{"compound": "ZrS2", "system": "sheet", "method": "r2SCAN", "electron affinity χ [eV]": 5.23}
{"compound": "WMoSe4", "system": "2D sheet, under an in-plane biaxial strain of +4.5%", "method": "revTPSS", "electron affinity χ [eV]": 4.30}
{"compound": "BiSb3Se4Te2", "system": "2D sheet, under an in-plane biaxial strain of +1.6%", "method": "HSE06@PBE", "electron affinity χ [eV]": 4.77}
{"compound": "Sn2S3Se", "system": "2D sheet, under an in-plane biaxial strain of +1%", "method": "PBEsol", "remark": "doubtful", "electron affinity χ [eV]": 5.24}
{"compound": "ZrSnS2Se2", "system": "2D sheet, uniaxial strain of +2% parallel to the shortest primitive vector", "method": "LAK", "remark": "doubtful", "electron affinity χ [eV]": 6.16}
{"compound": "Sc2SeTe2", "system": "2D sheet, uniaxial strain ε_yy = +2%, y in-plane and ⊥ shortest lattice vector", "method": "optB88-vdW", "remark": "doubtful", "electron affinity χ [eV]": 4.42}
{"compound": "SnSe2", "system": "sheet", "method": "PBE", "electron affinity χ [eV]": 5.63}
{"compound": "SnBiSbS4", "system": "2D sheet", "method": "PBE", "remark": "doubtful", "electron affinity χ [eV]": 5.19}
{"compound": "GeBiSbS4", "system": "2D sheet, under an in-plane biaxial strain of +1%", "method": "LDA", "remark": "doubtful", "electron affinity χ [eV]": 5.19}
{"compound": "TlGaSSe", "system": "2D sheet", "method": "HSEsol", "remark": "doubtful", "electron affinity χ [eV]": 4.72}
{"compound": "NiO8Cl2", "system": "2D sheet, under an in-plane biaxial strain of +0.5%", "method": "PBEsol", "electron affinity χ [eV]": 6.30}
{"compound": "MoSeTe", "system": "2D sheet, under an in-plane biaxial strain of +2.4%", "method": "PBEsol", "electron affinity χ [eV]": 4.09}
{"compound": "SnSSe", "system": "2D sheet", "method": "r²SCAN+rVV10", "remark": "doubtful", "electron affinity χ [eV]": 5.18}
{"compound": "Ge2SSe", "system": "2D sheet, under an in-plane biaxial strain of +0.5%", "method": "HSE06", "electron affinity χ [eV]": 3.06}
{"compound": "GaS", "system": "2D sheet", "method": "HSE06@PBE", "electron affinity χ [eV]": 3.50}
{"compound": "GeSc2Te4", "system": "sheet, +2.4% uniaxial strain along a shortest lattice vector", "method": "HSE06", "electron affinity χ [eV]": 4.23}
{"compound": "Mo2SeS3", "system": "sheet", "method": "PBE", "remark": "doubtful", "electron affinity χ [eV]": 3.97}
{"compound": "PtSe2", "system": "2D sheet, uniaxial strain ε_yy = -0.5%, y in-plane and ⊥ shortest lattice vector", "method": "LAK", "electron affinity χ [eV]": 4.35}
{"compound": "Mo2SSe3", "system": "2D sheet, under an in-plane biaxial strain of +0.75%", "method": "PBE+rVV10L", "remark": "doubtful", "electron affinity χ [eV]": 3.81}
{"compound": "CrOCl", "system": "2D sheet, under an in-plane biaxial strain of +0.8%", "method": "revPBE", "electron affinity χ [eV]": 4.69}
{"compound": "Sn2SSe3", "system": "2D sheet", "method": "HSE06@PBE", "remark": "doubtful", "electron affinity χ [eV]": 5.24}
{"compound": "CdBr2", "system": "2D sheet", "method": "HSE06", "electron affinity χ [eV]": 3.55}
{"compound": "CoCl2", "system": "2D sheet", "method": "r2SCAN", "electron affinity χ [eV]": 5.35}
{"compound": "ZrSe2", "system": "sheet", "method": "PBE", "electron affinity χ [eV]": 5.12}